Relaxed structures from a DFT study of an adlayer of NH3 on Rh(100)

They can include metastable forms and reference structures, such as a clean host or a free molecule. Learned potentials proposed many of the starting structures, and made any amorphous part.

A slab (H3NRh80), relaxed in rev-vdW-DF2 with the first 48 atoms held:
84
Lattice="10.7803 0 0 0 10.7803 0 0 0 25" pbc="T T F"
Rh 0 0 6
Rh 2.695 0 6
Rh 5.39 0 6
Rh 8.085 0 6
Rh 0 2.695 6
Rh 2.695 2.695 6
Rh 5.39 2.695 6
Rh 8.085 2.695 6
Rh 0 5.39 6
Rh 2.695 5.39 6
Rh 5.39 5.39 6
Rh 8.085 5.39 6
Rh 0 8.085 6
Rh 2.695 8.085 6
Rh 5.39 8.085 6
Rh 8.085 8.085 6
Rh 1.347 1.347 7.906
Rh 4.043 1.347 7.906
Rh 6.738 1.347 7.906
Rh 9.433 1.347 7.906
Rh 1.347 4.043 7.906
Rh 4.043 4.043 7.906
Rh 6.738 4.043 7.906
Rh 9.433 4.043 7.906
Rh 1.347 6.738 7.906
Rh 4.043 6.738 7.906
Rh 6.738 6.738 7.906
Rh 9.433 6.738 7.906
Rh 1.347 9.433 7.906
Rh 4.043 9.433 7.906
Rh 6.738 9.433 7.906
Rh 9.433 9.433 7.906
Rh 0 0 9.811
Rh 2.695 0 9.811
Rh 5.39 0 9.811
Rh 8.085 0 9.811
Rh 0 2.695 9.811
Rh 2.695 2.695 9.811
Rh 5.39 2.695 9.811
Rh 8.085 2.695 9.811
Rh 0 5.39 9.811
Rh 2.695 5.39 9.811
Rh 5.39 5.39 9.811
Rh 8.085 5.39 9.811
Rh 0 8.085 9.811
Rh 2.695 8.085 9.811
Rh 5.39 8.085 9.811
Rh 8.085 8.085 9.811
Rh 1.349 1.346 11.732
Rh 4.044 1.349 11.733
Rh 6.736 1.349 11.733
Rh 9.431 1.346 11.732
Rh 1.349 4.044 11.732
Rh 4.044 4.041 11.733
Rh 6.736 4.041 11.733
Rh 9.431 4.044 11.732
Rh 1.341 6.744 11.745
Rh 4.041 6.736 11.732
Rh 6.739 6.736 11.732
Rh 9.438 6.743 11.743
Rh 1.341 9.426 11.745
Rh 4.041 9.435 11.732
Rh 6.739 9.434 11.732
Rh 9.438 9.427 11.744
Rh -0.001 0.011 13.547
Rh -0.001 5.379 13.547
Rh 2.706 8.085 13.547
Rh 8.073 8.085 13.547
Rh 2.696 0.001 13.557
Rh 8.085 0.001 13.557
Rh 0 2.695 13.551
Rh 2.694 2.695 13.557
Rh 5.39 2.695 13.558
Rh 8.086 2.695 13.558
Rh 2.696 5.389 13.557
Rh 5.391 5.391 13.558
Rh 8.085 5.39 13.556
Rh 5.39 8.085 13.551
Rh 5.391 10.779 13.557
Rh 0.002 8.086 13.662
N 10.739 8.068 15.806
H 10.16 7.291 16.136
H 0.909 7.957 16.172
H 10.348 8.948 16.153

A slab (H12N4Rh80), relaxed in rev-vdW-DF2 with the first 48 atoms held:
96
Lattice="10.7803 0 0 0 10.7803 0 0 0 25" pbc="T T F"
Rh 0 0 6
Rh 2.695 0 6
Rh 5.39 0 6
Rh 8.085 0 6
Rh 0 2.695 6
Rh 2.695 2.695 6
Rh 5.39 2.695 6
Rh 8.085 2.695 6
Rh 0 5.39 6
Rh 2.695 5.39 6
Rh 5.39 5.39 6
Rh 8.085 5.39 6
Rh 0 8.085 6
Rh 2.695 8.085 6
Rh 5.39 8.085 6
Rh 8.085 8.085 6
Rh 1.347 1.347 7.906
Rh 4.043 1.347 7.906
Rh 6.738 1.347 7.906
Rh 9.433 1.347 7.906
Rh 1.347 4.043 7.906
Rh 4.043 4.043 7.906
Rh 6.738 4.043 7.906
Rh 9.433 4.043 7.906
Rh 1.347 6.738 7.906
Rh 4.043 6.738 7.906
Rh 6.738 6.738 7.906
Rh 9.433 6.738 7.906
Rh 1.347 9.433 7.906
Rh 4.043 9.433 7.906
Rh 6.738 9.433 7.906
Rh 9.433 9.433 7.906
Rh 0 0 9.811
Rh 2.695 0 9.811
Rh 5.39 0 9.811
Rh 8.085 0 9.811
Rh 0 2.695 9.811
Rh 2.695 2.695 9.811
Rh 5.39 2.695 9.811
Rh 8.085 2.695 9.811
Rh 0 5.39 9.811
Rh 2.695 5.39 9.811
Rh 5.39 5.39 9.811
Rh 8.085 5.39 9.811
Rh 0 8.085 9.811
Rh 2.695 8.085 9.811
Rh 5.39 8.085 9.811
Rh 8.085 8.085 9.811
Rh 4.045 1.345 11.736
Rh 6.734 1.343 11.738
Rh 1.344 1.353 11.739
Rh 9.435 1.351 11.738
Rh 1.344 4.039 11.738
Rh 4.047 4.047 11.739
Rh 6.735 4.046 11.738
Rh 9.435 4.039 11.736
Rh 1.345 6.742 11.738
Rh 4.046 6.733 11.738
Rh 6.736 6.735 11.736
Rh 9.437 6.743 11.739
Rh 1.345 9.429 11.736
Rh 4.045 9.437 11.738
Rh 6.734 9.438 11.739
Rh 9.436 9.429 11.737
Rh 0 0.001 13.535
Rh 5.39 2.696 13.535
Rh 0 5.391 13.535
Rh 5.39 8.086 13.535
Rh 2.684 -0.001 13.552
Rh 8.095 -0.001 13.554
Rh 0.002 2.693 13.643
Rh 2.705 2.694 13.554
Rh 8.075 2.695 13.553
Rh 2.685 5.39 13.554
Rh 5.388 5.389 13.643
Rh 8.096 5.389 13.552
Rh 2.705 8.085 13.553
Rh 8.075 8.084 13.554
Rh 10.779 8.083 13.643
Rh 5.393 10.779 13.643
N 5.339 0.039 15.787
N 10.75 2.745 15.787
N 5.44 5.429 15.787
N 0.026 8.137 15.787
H 6.265 0.302 16.135
H 4.638 0.725 16.083
H 10.604 1.792 16.134
H 0.866 3.111 16.12
H 9.983 3.353 16.087
H 5.689 4.494 16.124
H 4.515 5.698 16.134
H 6.144 6.111 16.084
H 0.142 7.18 16.135
H 9.921 8.531 16.117
H 0.811 8.721 16.089
H 5.085 9.886 16.123

A slab (H12N4Rh80), relaxed in rev-vdW-DF2 with the first 48 atoms held:
96
Lattice="10.7803 0 0 0 10.7803 0 0 0 25" pbc="T T F"
Rh 0 0 6
Rh 2.695 0 6
Rh 5.39 0 6
Rh 8.085 0 6
Rh 0 2.695 6
Rh 2.695 2.695 6
Rh 5.39 2.695 6
Rh 8.085 2.695 6
Rh 0 5.39 6
Rh 2.695 5.39 6
Rh 5.39 5.39 6
Rh 8.085 5.39 6
Rh 0 8.085 6
Rh 2.695 8.085 6
Rh 5.39 8.085 6
Rh 8.085 8.085 6
Rh 1.347 1.347 7.906
Rh 4.043 1.347 7.906
Rh 6.738 1.347 7.906
Rh 9.433 1.347 7.906
Rh 1.347 4.043 7.906
Rh 4.043 4.043 7.906
Rh 6.738 4.043 7.906
Rh 9.433 4.043 7.906
Rh 1.347 6.738 7.906
Rh 4.043 6.738 7.906
Rh 6.738 6.738 7.906
Rh 9.433 6.738 7.906
Rh 1.347 9.433 7.906
Rh 4.043 9.433 7.906
Rh 6.738 9.433 7.906
Rh 9.433 9.433 7.906
Rh 0 0 9.811
Rh 2.695 0 9.811
Rh 5.39 0 9.811
Rh 8.085 0 9.811
Rh 0 2.695 9.811
Rh 2.695 2.695 9.811
Rh 5.39 2.695 9.811
Rh 8.085 2.695 9.811
Rh 0 5.39 9.811
Rh 2.695 5.39 9.811
Rh 5.39 5.39 9.811
Rh 8.085 5.39 9.811
Rh 0 8.085 9.811
Rh 2.695 8.085 9.811
Rh 5.39 8.085 9.811
Rh 8.085 8.085 9.811
Rh 1.349 1.349 11.737
Rh 4.042 1.348 11.736
Rh 6.741 1.351 11.739
Rh 9.428 1.352 11.74
Rh 1.352 4.038 11.74
Rh 4.039 4.039 11.74
Rh 6.738 4.042 11.736
Rh 9.431 4.041 11.737
Rh 1.352 6.742 11.74
Rh 4.038 6.742 11.74
Rh 6.739 6.739 11.737
Rh 9.432 6.738 11.736
Rh 1.348 9.432 11.736
Rh 4.042 9.431 11.737
Rh 6.743 9.428 11.74
Rh 9.429 9.429 11.739
Rh 2.695 0 13.535
Rh 8.085 0 13.543
Rh 0 2.695 13.54
Rh 5.39 2.695 13.539
Rh 2.695 5.39 13.543
Rh 8.085 5.39 13.536
Rh 0 8.085 13.539
Rh 5.391 8.085 13.541
Rh 0.001 0 13.567
Rh 5.389 0 13.567
Rh 2.694 2.699 13.639
Rh 8.086 2.691 13.639
Rh 5.391 5.39 13.567
Rh 10.779 5.391 13.567
Rh 2.696 8.081 13.639
Rh 8.084 8.089 13.639
N 2.707 2.604 15.779
N 8.057 2.782 15.779
N 8.123 8.003 15.78
N 2.688 8.179 15.779
H 7.938 1.834 16.146
H 1.852 2.133 16.089
H 3.531 2.074 16.077
H 8.944 3.18 16.101
H 7.275 3.377 16.069
H 8.893 7.392 16.067
H 7.229 7.625 16.108
H 1.848 8.682 16.08
H 3.529 8.678 16.085
H 8.265 8.95 16.143
H 2.743 3.558 16.15
H 2.685 7.225 16.152

A slab (H12N4Rh80), relaxed in rev-vdW-DF2 with the first 48 atoms held:
96
Lattice="10.7803 0 0 0 10.7803 0 0 0 25" pbc="T T F"
Rh 0 0 6
Rh 2.695 0 6
Rh 5.39 0 6
Rh 8.085 0 6
Rh 0 2.695 6
Rh 2.695 2.695 6
Rh 5.39 2.695 6
Rh 8.085 2.695 6
Rh 0 5.39 6
Rh 2.695 5.39 6
Rh 5.39 5.39 6
Rh 8.085 5.39 6
Rh 0 8.085 6
Rh 2.695 8.085 6
Rh 5.39 8.085 6
Rh 8.085 8.085 6
Rh 1.347 1.347 7.906
Rh 4.043 1.347 7.906
Rh 6.738 1.347 7.906
Rh 9.433 1.347 7.906
Rh 1.347 4.043 7.906
Rh 4.043 4.043 7.906
Rh 6.738 4.043 7.906
Rh 9.433 4.043 7.906
Rh 1.347 6.738 7.906
Rh 4.043 6.738 7.906
Rh 6.738 6.738 7.906
Rh 9.433 6.738 7.906
Rh 1.347 9.433 7.906
Rh 4.043 9.433 7.906
Rh 6.738 9.433 7.906
Rh 9.433 9.433 7.906
Rh 0 0 9.811
Rh 2.695 0 9.811
Rh 5.39 0 9.811
Rh 8.085 0 9.811
Rh 0 2.695 9.811
Rh 2.695 2.695 9.811
Rh 5.39 2.695 9.811
Rh 8.085 2.695 9.811
Rh 0 5.39 9.811
Rh 2.695 5.39 9.811
Rh 5.39 5.39 9.811
Rh 8.085 5.39 9.811
Rh 0 8.085 9.811
Rh 2.695 8.085 9.811
Rh 5.39 8.085 9.811
Rh 8.085 8.085 9.811
Rh 4.046 1.344 11.738
Rh 6.736 1.344 11.736
Rh 1.343 1.352 11.739
Rh 9.435 1.352 11.738
Rh 1.344 4.038 11.738
Rh 4.045 4.046 11.738
Rh 6.734 4.048 11.739
Rh 9.435 4.04 11.736
Rh 1.345 6.742 11.738
Rh 4.045 6.734 11.736
Rh 6.734 6.734 11.738
Rh 9.437 6.742 11.739
Rh 1.346 9.43 11.736
Rh 4.047 9.438 11.739
Rh 6.735 9.436 11.738
Rh 9.436 9.428 11.738
Rh 0 0.001 13.535
Rh 5.39 2.696 13.535
Rh 0 5.391 13.535
Rh 5.39 8.086 13.535
Rh 2.685 -0.001 13.554
Rh 8.096 0 13.552
Rh 0.002 2.694 13.643
Rh 2.705 2.695 13.554
Rh 8.074 2.694 13.552
Rh 2.684 5.39 13.552
Rh 5.392 5.388 13.643
Rh 8.095 5.389 13.554
Rh 2.706 8.084 13.552
Rh 8.075 8.085 13.554
Rh 10.778 8.084 13.643
Rh 5.388 10.779 13.643
N 5.431 0.042 15.787
N 10.733 2.736 15.787
N 5.354 5.439 15.787
N 0.048 8.127 15.787
H 4.523 0.368 16.128
H 6.175 0.679 16.086
H 10.518 1.794 16.126
H 0.869 3.037 16.132
H 10.007 3.394 16.084
H 5.188 4.489 16.132
H 6.255 5.787 16.124
H 4.597 6.061 16.086
H 0.27 7.186 16.126
H 9.911 8.422 16.132
H 0.77 8.79 16.083
H 5.62 9.874 16.128

A slab (H12N4Rh80), relaxed in rev-vdW-DF2 with the first 48 atoms held:
96
Lattice="10.7803 0 0 0 10.7803 0 0 0 25" pbc="T T F"
Rh 0 0 6
Rh 2.695 0 6
Rh 5.39 0 6
Rh 8.085 0 6
Rh 0 2.695 6
Rh 2.695 2.695 6
Rh 5.39 2.695 6
Rh 8.085 2.695 6
Rh 0 5.39 6
Rh 2.695 5.39 6
Rh 5.39 5.39 6
Rh 8.085 5.39 6
Rh 0 8.085 6
Rh 2.695 8.085 6
Rh 5.39 8.085 6
Rh 8.085 8.085 6
Rh 1.347 1.347 7.906
Rh 4.043 1.347 7.906
Rh 6.738 1.347 7.906
Rh 9.433 1.347 7.906
Rh 1.347 4.043 7.906
Rh 4.043 4.043 7.906
Rh 6.738 4.043 7.906
Rh 9.433 4.043 7.906
Rh 1.347 6.738 7.906
Rh 4.043 6.738 7.906
Rh 6.738 6.738 7.906
Rh 9.433 6.738 7.906
Rh 1.347 9.433 7.906
Rh 4.043 9.433 7.906
Rh 6.738 9.433 7.906
Rh 9.433 9.433 7.906
Rh 0 0 9.811
Rh 2.695 0 9.811
Rh 5.39 0 9.811
Rh 8.085 0 9.811
Rh 0 2.695 9.811
Rh 2.695 2.695 9.811
Rh 5.39 2.695 9.811
Rh 8.085 2.695 9.811
Rh 0 5.39 9.811
Rh 2.695 5.39 9.811
Rh 5.39 5.39 9.811
Rh 8.085 5.39 9.811
Rh 0 8.085 9.811
Rh 2.695 8.085 9.811
Rh 5.39 8.085 9.811
Rh 8.085 8.085 9.811
Rh 4.045 1.344 11.737
Rh 6.735 1.344 11.737
Rh 1.345 1.352 11.738
Rh 9.436 1.352 11.739
Rh 1.345 4.039 11.737
Rh 4.046 4.047 11.739
Rh 6.734 4.047 11.739
Rh 9.436 4.039 11.737
Rh 1.344 6.742 11.739
Rh 4.045 6.734 11.737
Rh 6.735 6.734 11.737
Rh 9.436 6.742 11.739
Rh 1.345 9.429 11.737
Rh 4.046 9.437 11.739
Rh 6.734 9.437 11.739
Rh 9.435 9.429 11.736
Rh 0 0.001 13.535
Rh 5.39 2.696 13.535
Rh 0 5.391 13.535
Rh 5.39 8.086 13.535
Rh 2.685 -0.001 13.553
Rh 8.095 -0.001 13.553
Rh 2.706 2.694 13.553
Rh 8.075 2.694 13.553
Rh 10.779 2.694 13.643
Rh 2.685 5.389 13.553
Rh 5.39 5.388 13.643
Rh 8.095 5.39 13.553
Rh 0.001 8.083 13.643
Rh 2.705 8.085 13.554
Rh 8.075 8.084 13.553
Rh 5.391 10.778 13.643
N 5.38 0.056 15.787
N 0.03 2.74 15.787
N 5.385 5.443 15.787
N 10.766 8.14 15.787
H 6.249 0.494 16.108
H 4.571 0.601 16.096
H 0.195 1.79 16.131
H 9.906 3.087 16.122
H 0.784 3.363 16.09
H 5.34 4.482 16.137
H 6.247 5.897 16.106
H 4.567 5.974 16.099
H 10.705 7.18 16.138
H 0.852 8.582 16.11
H 9.953 8.682 16.095
H 5.316 9.876 16.139

A slab (H18N6Rh80), relaxed in rev-vdW-DF2 with the first 48 atoms held:
104
Lattice="10.7803 0 0 0 10.7803 0 0 0 25" pbc="T T F"
Rh 0 0 6
Rh 2.695 0 6
Rh 5.39 0 6
Rh 8.085 0 6
Rh 0 2.695 6
Rh 2.695 2.695 6
Rh 5.39 2.695 6
Rh 8.085 2.695 6
Rh 0 5.39 6
Rh 2.695 5.39 6
Rh 5.39 5.39 6
Rh 8.085 5.39 6
Rh 0 8.085 6
Rh 2.695 8.085 6
Rh 5.39 8.085 6
Rh 8.085 8.085 6
Rh 1.347 1.347 7.906
Rh 4.043 1.347 7.906
Rh 6.738 1.347 7.906
Rh 9.433 1.347 7.906
Rh 1.347 4.043 7.906
Rh 4.043 4.043 7.906
Rh 6.738 4.043 7.906
Rh 9.433 4.043 7.906
Rh 1.347 6.738 7.906
Rh 4.043 6.738 7.906
Rh 6.738 6.738 7.906
Rh 9.433 6.738 7.906
Rh 1.347 9.433 7.906
Rh 4.043 9.433 7.906
Rh 6.738 9.433 7.906
Rh 9.433 9.433 7.906
Rh 0 0 9.811
Rh 2.695 0 9.811
Rh 5.39 0 9.811
Rh 8.085 0 9.811
Rh 0 2.695 9.811
Rh 2.695 2.695 9.811
Rh 5.39 2.695 9.811
Rh 8.085 2.695 9.811
Rh 0 5.39 9.811
Rh 2.695 5.39 9.811
Rh 5.39 5.39 9.811
Rh 8.085 5.39 9.811
Rh 0 8.085 9.811
Rh 2.695 8.085 9.811
Rh 5.39 8.085 9.811
Rh 8.085 8.085 9.811
Rh 4.048 1.341 11.725
Rh 6.753 1.335 11.748
Rh 1.344 1.351 11.727
Rh 9.437 1.354 11.75
Rh 1.344 4.039 11.727
Rh 4.048 4.049 11.725
Rh 9.437 4.036 11.75
Rh 6.753 4.055 11.748
Rh 1.351 6.742 11.727
Rh 4.039 6.744 11.75
Rh 6.722 6.726 11.748
Rh 9.428 6.731 11.725
Rh 1.351 9.429 11.727
Rh 4.039 9.426 11.75
Rh 6.722 9.445 11.748
Rh 9.428 9.44 11.726
Rh 2.678 0.013 13.533
Rh 2.717 2.695 13.539
Rh 5.391 2.695 13.519
Rh 0.017 5.403 13.533
Rh 2.678 5.377 13.533
Rh 8.085 8.085 13.519
Rh 10.758 8.085 13.539
Rh 0.017 10.767 13.533
Rh 8.096 0.018 13.64
Rh 8.072 2.695 13.562
Rh 10.762 2.695 13.646
Rh 5.379 5.408 13.64
Rh 8.096 5.372 13.639
Rh 2.713 8.085 13.646
Rh 5.404 8.085 13.562
Rh 5.38 10.762 13.64
N 5.097 0.337 15.764
N 0.335 2.694 15.778
N 5.1 5.054 15.765
N 8.38 5.724 15.765
N 2.36 8.086 15.778
N 8.375 10.44 15.764
H 4.124 0.656 15.86
H 4.126 4.739 15.863
H 9.354 6.043 15.859
H 9.349 10.125 15.862
H 0.906 1.868 15.989
H 0.862 3.546 15.999
H 1.798 7.255 15.991
H 1.825 8.934 15.996
H 5.723 1.095 16.057
H 5.724 4.292 16.055
H 7.755 6.482 16.059
H 7.75 9.678 16.053
H 8.217 0.503 16.326
H 10.235 2.668 16.301
H 8.229 4.878 16.323
H 5.258 5.898 16.325
H 3.24 8.07 16.301
H 5.248 10.271 16.324

A slab (H18N6Rh80), relaxed in rev-vdW-DF2 with the first 48 atoms held:
104
Lattice="10.7803 0 0 0 10.7803 0 0 0 25" pbc="T T F"
Rh 0 0 6
Rh 2.695 0 6
Rh 5.39 0 6
Rh 8.085 0 6
Rh 0 2.695 6
Rh 2.695 2.695 6
Rh 5.39 2.695 6
Rh 8.085 2.695 6
Rh 0 5.39 6
Rh 2.695 5.39 6
Rh 5.39 5.39 6
Rh 8.085 5.39 6
Rh 0 8.085 6
Rh 2.695 8.085 6
Rh 5.39 8.085 6
Rh 8.085 8.085 6
Rh 1.347 1.347 7.906
Rh 4.043 1.347 7.906
Rh 6.738 1.347 7.906
Rh 9.433 1.347 7.906
Rh 1.347 4.043 7.906
Rh 4.043 4.043 7.906
Rh 6.738 4.043 7.906
Rh 9.433 4.043 7.906
Rh 1.347 6.738 7.906
Rh 4.043 6.738 7.906
Rh 6.738 6.738 7.906
Rh 9.433 6.738 7.906
Rh 1.347 9.433 7.906
Rh 4.043 9.433 7.906
Rh 6.738 9.433 7.906
Rh 9.433 9.433 7.906
Rh 0 0 9.811
Rh 2.695 0 9.811
Rh 5.39 0 9.811
Rh 8.085 0 9.811
Rh 0 2.695 9.811
Rh 2.695 2.695 9.811
Rh 5.39 2.695 9.811
Rh 8.085 2.695 9.811
Rh 0 5.39 9.811
Rh 2.695 5.39 9.811
Rh 5.39 5.39 9.811
Rh 8.085 5.39 9.811
Rh 0 8.085 9.811
Rh 2.695 8.085 9.811
Rh 5.39 8.085 9.811
Rh 8.085 8.085 9.811
Rh 1.348 1.349 11.748
Rh 6.737 1.349 11.748
Rh 4.046 1.35 11.748
Rh 9.437 1.351 11.748
Rh 1.347 4.039 11.73
Rh 4.042 4.039 11.731
Rh 6.737 4.039 11.73
Rh 9.432 4.039 11.731
Rh 1.347 6.741 11.729
Rh 4.042 6.741 11.73
Rh 6.737 6.741 11.729
Rh 9.432 6.741 11.73
Rh 1.347 9.43 11.747
Rh 4.048 9.429 11.748
Rh 6.737 9.431 11.747
Rh 9.437 9.43 11.748
Rh 0.002 0.001 13.541
Rh 5.392 0.001 13.541
Rh 2.693 2.708 13.538
Rh 8.083 2.708 13.538
Rh 0 5.391 13.515
Rh 5.391 5.391 13.515
Rh 2.693 8.071 13.536
Rh 8.083 8.072 13.536
Rh 2.686 0.004 13.639
Rh 8.076 0.001 13.638
Rh 5.39 2.675 13.648
Rh 10.779 2.674 13.648
Rh 2.695 5.39 13.569
Rh 8.085 5.39 13.569
Rh 0 8.106 13.648
Rh 5.388 8.106 13.648
N 5.365 3.111 15.766
N 10.766 3.112 15.766
N 5.381 7.681 15.768
N 10.762 7.684 15.769
N 2.849 10.711 15.792
N 8.246 10.752 15.793
H 4.514 3.657 15.943
H 9.929 3.68 15.943
H 9.253 0.028 15.986
H 3.848 0.053 15.999
H 0.829 3.667 15.957
H 6.194 3.686 15.959
H 0.803 7.098 15.959
H 4.538 7.123 15.954
H 6.218 7.118 15.958
H 9.905 7.15 15.956
H 2.534 9.79 16.113
H 2.298 0.676 16.226
H 7.759 0.775 16.2
H 7.865 9.872 16.153
H 5.374 2.265 16.344
H 10.754 2.268 16.346
H 0.006 8.533 16.341
H 5.382 8.53 16.341

A slab (H18N6Rh80), relaxed in rev-vdW-DF2 with the first 48 atoms held:
104
Lattice="10.7803 0 0 0 10.7803 0 0 0 25" pbc="T T F"
Rh 0 0 6
Rh 2.695 0 6
Rh 5.39 0 6
Rh 8.085 0 6
Rh 0 2.695 6
Rh 2.695 2.695 6
Rh 5.39 2.695 6
Rh 8.085 2.695 6
Rh 0 5.39 6
Rh 2.695 5.39 6
Rh 5.39 5.39 6
Rh 8.085 5.39 6
Rh 0 8.085 6
Rh 2.695 8.085 6
Rh 5.39 8.085 6
Rh 8.085 8.085 6
Rh 1.347 1.347 7.906
Rh 4.043 1.347 7.906
Rh 6.738 1.347 7.906
Rh 9.433 1.347 7.906
Rh 1.347 4.043 7.906
Rh 4.043 4.043 7.906
Rh 6.738 4.043 7.906
Rh 9.433 4.043 7.906
Rh 1.347 6.738 7.906
Rh 4.043 6.738 7.906
Rh 6.738 6.738 7.906
Rh 9.433 6.738 7.906
Rh 1.347 9.433 7.906
Rh 4.043 9.433 7.906
Rh 6.738 9.433 7.906
Rh 9.433 9.433 7.906
Rh 0 0 9.811
Rh 2.695 0 9.811
Rh 5.39 0 9.811
Rh 8.085 0 9.811
Rh 0 2.695 9.811
Rh 2.695 2.695 9.811
Rh 5.39 2.695 9.811
Rh 8.085 2.695 9.811
Rh 0 5.39 9.811
Rh 2.695 5.39 9.811
Rh 5.39 5.39 9.811
Rh 8.085 5.39 9.811
Rh 0 8.085 9.811
Rh 2.695 8.085 9.811
Rh 5.39 8.085 9.811
Rh 8.085 8.085 9.811
Rh 1.343 1.35 11.748
Rh 4.041 1.348 11.747
Rh 6.732 1.352 11.748
Rh 9.433 1.35 11.747
Rh 1.348 4.039 11.73
Rh 4.042 4.039 11.73
Rh 6.738 4.04 11.73
Rh 9.433 4.039 11.729
Rh 1.347 6.741 11.73
Rh 4.043 6.741 11.729
Rh 6.738 6.741 11.73
Rh 9.433 6.741 11.73
Rh 1.342 9.428 11.748
Rh 4.043 9.43 11.747
Rh 6.734 9.43 11.748
Rh 9.432 9.432 11.747
Rh 5.387 0 13.54
Rh 10.777 0 13.54
Rh 2.697 2.708 13.537
Rh 8.087 2.709 13.536
Rh -0.001 5.39 13.516
Rh 5.389 5.39 13.516
Rh 2.697 8.071 13.536
Rh 8.087 8.072 13.537
Rh 2.704 0.003 13.638
Rh -0.001 2.674 13.648
Rh 5.392 2.674 13.648
Rh 2.695 5.39 13.569
Rh 8.085 5.391 13.569
Rh 0.002 8.106 13.648
Rh 5.39 8.106 13.648
Rh 8.094 10.778 13.638
N 7.913 0.044 15.791
N 0.027 3.1 15.767
N 5.391 3.104 15.767
N 0.001 7.674 15.767
N 5.417 7.677 15.768
N 2.524 10.724 15.791
H 0.882 3.64 15.947
H 6.271 7.135 15.946
H 9.945 7.107 15.95
H 4.555 3.67 15.951
H 6.235 3.659 15.956
H 9.982 3.678 15.964
H 0.844 7.119 15.956
H 4.591 7.099 15.963
H 1.516 10.776 15.98
H 6.904 10.774 15.978
H 8.295 0.926 16.145
H 2.903 9.837 16.137
H 3.01 0.739 16.216
H 8.394 10.023 16.21
H 0.014 2.25 16.341
H 5.383 2.256 16.343
H 5.405 8.525 16.343
H 10.773 8.52 16.344

A slab (H18N6Rh80), relaxed in rev-vdW-DF2 with the first 48 atoms held:
104
Lattice="10.7803 0 0 0 10.7803 0 0 0 25" pbc="T T F"
Rh 0 0 6
Rh 2.695 0 6
Rh 5.39 0 6
Rh 8.085 0 6
Rh 0 2.695 6
Rh 2.695 2.695 6
Rh 5.39 2.695 6
Rh 8.085 2.695 6
Rh 0 5.39 6
Rh 2.695 5.39 6
Rh 5.39 5.39 6
Rh 8.085 5.39 6
Rh 0 8.085 6
Rh 2.695 8.085 6
Rh 5.39 8.085 6
Rh 8.085 8.085 6
Rh 1.347 1.347 7.906
Rh 4.043 1.347 7.906
Rh 6.738 1.347 7.906
Rh 9.433 1.347 7.906
Rh 1.347 4.043 7.906
Rh 4.043 4.043 7.906
Rh 6.738 4.043 7.906
Rh 9.433 4.043 7.906
Rh 1.347 6.738 7.906
Rh 4.043 6.738 7.906
Rh 6.738 6.738 7.906
Rh 9.433 6.738 7.906
Rh 1.347 9.433 7.906
Rh 4.043 9.433 7.906
Rh 6.738 9.433 7.906
Rh 9.433 9.433 7.906
Rh 0 0 9.811
Rh 2.695 0 9.811
Rh 5.39 0 9.811
Rh 8.085 0 9.811
Rh 0 2.695 9.811
Rh 2.695 2.695 9.811
Rh 5.39 2.695 9.811
Rh 8.085 2.695 9.811
Rh 0 5.39 9.811
Rh 2.695 5.39 9.811
Rh 5.39 5.39 9.811
Rh 8.085 5.39 9.811
Rh 0 8.085 9.811
Rh 2.695 8.085 9.811
Rh 5.39 8.085 9.811
Rh 8.085 8.085 9.811
Rh 1.344 1.343 11.746
Rh 4.039 1.34 11.726
Rh 6.75 1.349 11.727
Rh 1.338 4.033 11.723
Rh 4.053 4.043 11.728
Rh 9.426 4.041 11.746
Rh 1.348 6.748 11.727
Rh 4.044 6.739 11.748
Rh 9.425 6.735 11.726
Rh 6.731 9.426 11.723
Rh 9.434 9.445 11.727
Rh 9.435 1.35 11.752
Rh 6.752 4.06 11.753
Rh 6.724 6.722 11.751
Rh 1.365 9.447 11.753
Rh 4.026 9.419 11.751
Rh 5.401 -0.001 13.518
Rh 2.707 2.712 13.53
Rh 5.389 2.67 13.539
Rh 0.017 5.403 13.529
Rh 2.68 5.375 13.52
Rh 8.084 8.097 13.517
Rh 10.755 8.085 13.539
Rh 2.674 0.016 13.645
Rh 8.097 0.013 13.634
Rh 8.071 2.692 13.552
Rh 10.776 2.687 13.641
Rh 5.379 5.413 13.646
Rh 8.102 5.368 13.647
Rh 2.717 8.075 13.645
Rh 5.407 8.102 13.571
Rh 10.778 10.766 13.552
N 3.134 0.228 15.761
N 0.071 2.82 15.794
H 4.147 4.624 15.838
N 5.112 4.974 15.763
N 8.305 5.854 15.759
H 1.969 6.825 15.841
N 2.295 7.798 15.764
N 7.916 10.609 15.769
H 3.454 1.198 15.879
H 9.266 6.202 15.871
H 7.205 9.89 15.946
H 0.734 3.566 16.032
H 5.753 4.215 16.023
H 7.655 6.625 15.956
H 1.523 8.421 16.029
H 3.918 10.377 15.967
H 9.913 3.044 16.138
H 7.615 0.729 16.156
H 0.381 1.923 16.179
H 8.819 10.32 16.156
H 2.338 0.038 16.378
H 8.136 5.063 16.39
H 5.239 5.793 16.367
H 3.115 7.945 16.362
